First-principles data

HISS run on Cl at an interstitial site in amorphous In-Ga-Zn oxide (In:Ga:Zn = 10:1:1 at. ratio) (remark: a learned potential made the glass; not checked against measurements; a lower hop is often missed; one hop doesn't show how mobile it is) finished: σ over sites of the minimum single-hop migration barrier, Cl at q = -1 = 0.70 eV
HSE06 run on wurtzite AlN [P63mc], Mg on Al's site next to Zr on Al's site, in its lowest form at each charge (remark: not checked against measurements) finished: acceptor ionization energy (0/-) = 5.02 eV, linear pressure coefficient of ε(0/-1) − E_VBM = 10 meV/GPa, d[EC − ε(0/-1)]/dP = 34 meV/GPa
optB86b-vdW on r2SCAN geometries run on MoSi2 [I4/mmm], Ga diffusing by the vacancy mechanism, Si-substitutional, in a pair with V_Si, rich limits at Δμi = 0 or zero vacancy formation energy, whichever is reached first, without other compounds (remark: the same calculation in r2SCAN missed its lab check; may not be converged with the cell's size; diffusion in real samples may be far faster) finished: Mo-rich activation energy for diffusion via equilibrium vacancies = 2.26 eV, Si-rich activation energy for diffusion via equilibrium vacancies = 2.95 eV
RPBE at r2SCAN's lattice run on wurtzite BeO, (B_Be + F_O) complex, C1-symmetric defect with net charge -2 finished: B–O bond length at the defect (104-site supercell, single k-point) = 1.472 Å, smallest bond length r(F–Be) at the defect centre (104-site cell, one-point Brillouin-zone sampling) = 1.503 Å
r2SCAN run on AlAs [F-43m], Zn_Al at the As core of the 30° Shockley partial dislocation, Burgers vector 1/6⟨112⟩, line along ⟨110⟩, glide plane (111), core structure: glide set, with its core atoms paired along the line, one defect per 16.1 Å of line (remark: this method missed its lab check in Si; includes the potential of a charged line, which depends on the cell) finished: defect–dislocation interaction energy, attraction counted as positive, Fermi energy 0.69 eV above the valence band edge = 0.39 eV, defect–dislocation interaction energy, attraction counted as positive, Fermi energy 1.05 eV above the valence band edge = 0.39 eV
r2SCAN+rVV10 run on LaF3(0001) slab, top La atom (originally bonded to 9 F) carrying 3 OiPr (the surface has 3 F fewer), periodic surface cell, 1.33 nm² in area finished: Bader atomic charge of La = 2.35 e, summed ligand Bader charge = -2.16 e, displacement of the La atom away from the surface = 0.07 Å, minimum La-surface bond length = 2.46 Å, Nb(La–surface), remaining = 6
r2SCAN-D4//ωB97X-D3(BJ) run on gas-phase ligand exchange Ni(CH2CHCH2)Cp + Al(N(CH3)2)3 → Ni(N(CH3)2)Cp + Al(CH2CHCH2)(N(CH3)2)2 (remark: not checked against measurements) finished: reaction enthalpy ΔHr (298 K) = 142.1 kJ/mol
r2SCAN run on 2H-WS2, (C_S + V_S) complex, 2H polytype, at the measured lattice, charge -1, Cs but nearly C3v symmetry, atom: the defect's C, with 3 W as neighbours finished: single-atom spring constant k_max along the stiffest direction with all other atoms clamped = 25.7 eV/Å², second-largest eigenvalue of the single-atom Hessian (all other atoms frozen) = 25.3 eV/Å², smallest eigenvalue of the on-site force-constant matrix with all other atoms held fixed = 12.0 eV/Å²
PBEsol ΔSCF on r2SCAN+rVV10 geometries run on 2×1-reconstructed Si(100) slab with both atoms of every dimer singly H-terminated, surface Si atom (bonded to 3 Si, and to V of the adsorbate; 0.1 Å below the adsorbate-free surface's top heavy atom) beside the adsorbed product of the step Si-H* + VOCl3 → Si-VOCl2* + HCl, coverage 0.85 × 10¹⁴ cm⁻² (remark: its lab check passed, but had no case like this; the product may have lower forms) finished: EB(Si 2p3/2) (adsorbate-free surface E_vac = 0, calibrated to one experimental line) = 104.00 eV, EB(Si 2p3/2) − EB(substrate Si 2p3/2) = 0.01 eV
r2SCAN on HSE06 geometries run on m-ZrO2, (Al_Zr + La_Zr) complex, charge -1, spin 1/2, about C1 symmetry, nucleus: Zr with 7 O at 2.03 to 2.36 Å, 2.15 Å from the atom with the most spin (remark: this charge is never the stable one) finished: ⁹¹Zr nuclear quadrupole coupling constant (NQCC) = -38.9 MHz, site spin magnetisation (Voronoi-cell integration) = -0.017 electrons
TASK run on interstitial H atom near the interface of Al2O3 with Al0.25Ga0.75N(0001), a-Al2O3 on Ga-face Al0.25Ga0.75N(0001), interface 1, 5.1 Å into the a-Al2O3, 1 O neighbours for q = +1, 2 Al for q = -1 (remark: one site in one model; shallow levels aren't counted; its depth differs with its charge) finished: stable charge state at the VBM of Al0.25Ga0.75N = 1 e, stable charge state for the Fermi level at the Al0.25Ga0.75N conduction band minimum = -1 e
HISS run on oxygen interstitial (O_i) in a-InGaZnO4 quenched at a rate of 270 K/ps, at a site where it rests at charge 0 as a peroxide ion, with O bonded to In at 2.15 Å, In at 2.21 Å, Zn at 2.36 Å, and O bonded to Zn at 1.99 Å, Zn at 2.12 Å, Fermi level at the conduction band minimum, against ½O2 (remark: a learned potential made the glass; not checked against measurements, and a related check on crystals missed; one site in one model) finished: formation energy at charge 0 = 0.76 eV, formation energy at charge -2 = -1.76 eV
r2SCAN-D4/SMD//B3LYP-D4 run on the aqueous cleavage of the Mo-O bond of MoO2(OH)-OMoO2OH (a cluster model of MoO3) by water, 2 further explicit waters, in pure water, hydrolysis (remark: this method missed its lab check; the change with temperature is unreliable; the metal has fewer neighbors than in many solids, so may react far more easily than its film; the metal may hold too few waters; ωB97M-V's barriers on metals are below measured ones; forms with a further bridge, which can be much lower, were left out) finished: log10 of the Eyring rate constant per bond (s⁻¹) in pure water at 80 °C = 7.7, log10 of the Eyring rate constant per bond (s⁻¹) in pure water at 160 °C = 7.5
r2SCAN run on Ru [Fm-3m], under uniaxial strain perpendicular to (110), in-plane lattice parameters fixed (remark: run without spin, though a magnetic state lies lower at the highest stress; past the first instability in r2SCAN) finished: relative change in volume ΔV/V0 under 24% tensile strain = 24.0 %, relative change in volume ΔV/V0 under 27% tensile strain = 27.0 %
PBEsol run on alpha-cristobalite SiO2 (101) surface carrying 4.9 × 10¹⁴ single silanols/cm², band of the O-H stretch of weakly hydrogen-bonded OH bonded to Si (the lower in wavenumber of 2 such; 2 modes per cell) at the reacting site before the step O-H* + HfI4 → O-HfI3* + HI, computational cell 1.6 nm² in area (remark: not checked against measurements) finished: IIR per cell (E ⊥ surface) = 30 km/mol
HSE06-D3(BJ) on r2SCAN+rVV10 geometries run on bilayer of GaSe-type Ga2SSe (Se-Ga-Ga-S from the bottom) on PtSe2 in AbC CaaC stacking, stacking sequence read from the bottom up, capital letters denote anions, lattice-matched by strain (remark: not checked against measurements) finished: electrostatic potential step Δφ across the slab (vacuum above minus below) = -162.1 mV
r2SCAN on r2SCAN+rVV10 geometries run on (0001)-oriented hexagonal La2O3 with a hydroxylated surface carrying 10.0 OH sites per nm², C atom (bonded to H and 2 C, and to La of the surface) of intact adsorbed acetylacetone (enol), coverage 0.83 × 10¹⁴ cm⁻² (remark: one of several forms of this termination; the surface is metastable, as it has a lower form; at best metastable, as a reacted form is lower; a bond of the surface opens; a little less sure, as it converged slowly) finished: QTAIM charge of C in the presence of the core hole, including the hole's charge = -1.25 e, change in adsorbate Bader electron population from the ground state to the core-hole state (overestimates electron transfer) = 0.21
ωB97M-V/SMD//B3LYP-D4 with no outer waters run on the aqueous conversion of [Mn(C2H3O2)(OH)(H2O)4] (distorted octahedral, sextet, ligand bound by 1 carboxyl O) to [Mn(C2H3O2)(OH)(H2O)3] (octahedral, sextet, ligand bound by 2 carboxyl O), balanced by liquid water; ligand, in any protonation state: acetate (remark: not checked against measurements) finished: change in standard Gibbs free energy at 25 °C = -14.6 kJ/mol
PBEsol on r2SCAN geometries run on an extra La atom in hydrogenated amorphous silicon carbonitride (SiCN:H) with 21% H, charge 0, mean over cells' lowest sites (remark: not checked against measurements; the glass is a bond-switching model; the guest binds to a flaw of the glass in some cells; the glass settled further in some cells) finished: incorporation energy with respect to bulk La = -3.08 eV, E_sol (ref. free La atom) = -7.83 eV
r2SCAN on HSE06 geometries run on β-Ga2O3 [C2/m], Mg on Ga's site next to Zn on Ga's site, charge -1, spin 1/2, on the Ga site with 4 O at a mean 1.84 Å and the Ga site with 6 O at a mean 2.00 Å, about C1 symmetry, nucleus: Ga with 6 O at 1.94 to 2.10 Å, 3.4 Å from the atom with the most spin (remark: the isotropic part lacks core polarization; in a test radical the isotropic part was over 25% off the all-electron value) finished: A_iso(⁶⁹Ga) = -14.7 MHz, b(⁶⁹Ga) (axial hf term, A∥ = a + 2b) = 0.40 MHz
r2SCAN run on indium zinc oxide (amorphous, 1 In per 2 Zn), Zn atom (bonded to 5 O; to 4 O without the defect; 2.70 Å from the defect) at an O vacancy (charge +2; the missing O was bonded to 2 In and 2 Zn; nearest metals Zn at 2.2 Å, Zn at 2.7 Å, In at 2.8 Å, In at 3.0 Å and Zn at 3.1 Å) (remark: such values missed their lab check; a learned potential made the glass; the sign means little, as η is near 1) finished: QCC C_Q for Zn-67 = -22.0 MHz, EFG asymmetry parameter η = 0.94
HSE06 run on monoclinic HfO2, (S_O + Si_Hf) complex, charge -1, spin 1/2, on the O site with 4 Hf at a mean 2.20 Å, about C1 symmetry, nucleus: O with 1 Si at 1.66 Å and 2 Hf at 2.10 to 2.19 Å, 1.66 Å from the atom with the most spin (remark: this charge is never the stable one) finished: integrated p spin density inside the atomic PAW sphere = 0.018 electrons
transition-state theory on PBEsol with r2SCAN+rVV10's prefactor run on a single Co adatom on Ta(110) with Si in a quarter of its top layer (remark: not checked against measurements; the adatom is metastable, as it's lower once it enters or rearranges the surface; probably depends on the cell's size; the added element's arrangement is assumed; the prefactor is assumed, and may be tenfold off) finished: single-path rate of place exchange between adatom and surface atom at 25 °C = 27000 s⁻¹, single-path rate of place exchange between adatom and surface atom at 100 °C = 1.3e+06 s⁻¹, single-path rate of place exchange between adatom and surface atom at 250 °C = 1.1e+08 s⁻¹, single-path rate of place exchange between adatom and surface atom at 400 °C = 1.4e+09 s⁻¹
rev-vdW-DF2 run on MoO2Cl adsorbed on Si-terminated Mo3Si(110) with 17.7 × 10¹⁴ atoms/cm² of predeposited Si, slab area 1.35 × 10⁻¹⁴ cm² per cell (remark: the search may have missed a lower arrangement of the layer) finished: q_Bader(ads) = -2.46 e, adsorption-induced work function shift Δφ = 0.54 eV, ω_max of the adsorbate (harmonic) = 716 cm-1
r2SCAN run on O substituting for N at the Σ7 (21-30) twin boundary in WC-type TaN, solute swapped for a N atom 2.3 Å from the plane of the boundary, one per 0.90 nm² of boundary area (remark: not checked against measurements) finished: bulk-to-segregation-site energy difference for the solute, substitutional in bulk TaN as reference (negative = exothermic segregation) = -0.82 eV
binary-encounter-Bethe (BEB) theory on Hartree-Fock orbitals with an ωB97M-V threshold run on gaseous AsH(NEtMe)2, name: bis(ethylmethylamino)arsine (remark: not checked against measurements) finished: total ionization cross section at an incident electron energy of 50 eV = 23.1 Å², total ionization cross section at an incident electron energy of 70 eV = 24.5 Å², total ionization cross section at an incident electron energy of 100 eV = 23.9 Å², total ionization cross section at an incident electron energy of 200 eV = 18.9 Å², total ionization cross section at an incident electron energy of 500 eV = 11.0 Å², total ionization cross section at an incident electron energy of 1000 eV = 6.65 Å²
PBEsol run on fcc Ni, vacancy-assisted diffusion of substitutional Si on Ni sites, path: the lowest for long-range travel (remark: a rival form or path lies close; the same calculation in RPBE missed its lab check) finished: migration volume (positive if pressure raises the barrier) = 1.6 Å3, strain derivative of the migration barrier for biaxial strain in the (111) plane (tensile positive), minimum over orientations = -39 meV/%, strain derivative of the migration barrier for biaxial strain in the (111) plane (tensile positive), maximum over orientations = -12 meV/%, min. dE_m/dε over orientations (uniaxial stress ∥ [100], tensile ε > 0) = -78 meV/%, max. dE_m/dε over orientations (uniaxial stress ∥ [100], tensile ε > 0) = 30 meV/%
transition-state theory on RPBE with PBEsol's prefactor run on isolated Ag(ads) at step B (triangular microfacet) of Rh(111) (remark: the same calculation in r2SCAN+rVV10 missed its lab check on barriers; only a scale, as the barrier is under 3 kT) finished: Γ_hop per path on the terrace at 25 °C = 8.1e+10 s⁻¹, Γ_hop per path on the terrace at 100 °C = 1.4e+11 s⁻¹, Γ_hop per path on the terrace at 250 °C = 2.7e+11 s⁻¹, Γ_hop per path on the terrace at 400 °C = 3.8e+11 s⁻¹
HSE06+rVV10 on r2SCAN+rVV10 geometries run on h-BN monolayer, free-standing, with a 21.8° tilt grain boundary of 5- and 7-membered rings with like-atom N-N bonds, and one Hf atom (remark: the same calculation in r2SCAN+rVV10 missed its lab check; the highest hop lies on one face, not in the crossing) finished: transition-state energy relative to the isolated atom, for passage through the sheet = -0.25 eV, energy change from an adatom on the pristine sheet to the transition state for crossing the sheet = 0.52 eV
detailed balance with unit sticking on optB88-vdW//rev-vdW-DF2 run on Al(CH3CH(CH2)CH3)2Cp adsorbed on Al/Ru-terminated RuAl(110) (remark: the same calculation in rev-vdW-DF2 missed its lab check on binding energies; an adsorbate's ring lies on the surface, and has nearly left its metal) finished: log10 k_des(200 °C) in s⁻¹ = -13.9, log10 k_des(300 °C) in s⁻¹ = -7.7, log10 k_des(400 °C) in s⁻¹ = -3.4
G0W0@ωB97X-D3(BJ)//ωB97X-D3(BJ) run on gaseous ZrCl4(thf), name: tetrachloro(tetrahydrofuran)zirconium (remark: not checked against measurements) finished: negative of the energy of occupied level 25 relative to vacuum, counted from the highest, degenerate levels grouped = 33.1 eV, negative of the energy of occupied level 26 relative to vacuum, counted from the highest, degenerate levels grouped = 38.4 eV
LAK on r2SCAN geometries run on indium gallium oxide (amorphous, 1 In per 2 Ga), In atom (bonded to 6 O; 3.18 Å from the defect) at an O vacancy holding one H (charge -1; as H on metal; the missing O was bonded to 2 Ga; nearest metals Ga at 1.4 Å, Ga at 1.7 Å, Ga at 2.6 Å, In at 2.9 Å and In at 3.5 Å) (remark: such values missed their lab check, which had only other elements; a learned potential made the glass; metals trap two of the electrons, and in HSE06 such forms are almost never as stable as charge +1) finished: ¹¹⁵In quadrupolar coupling constant C_Q = 115 MHz